Simulation summary

An N atom (in C4H13N2Si; bonded to 2 C and Si) of the adsorbed product of the step O-H* + SiH(NMe2)3 → O-SiH(NMe2)2* + HNMe2 on hydroxylated α-Al2O3(0001), with 5.1 terminal OH and 5.1 bridging OH per nm² (coverage 0.73 per nm²) was studied in r2SCAN+rVV10 (remark: the product may have lower forms), where its bond length d(N-C) equals 1.45 Å, its bond length d(N-Si) equals 1.70 Å and its z coordinate relative to the highest non-hydrogen atom of the slab without adsorbate equals 2.6 Å.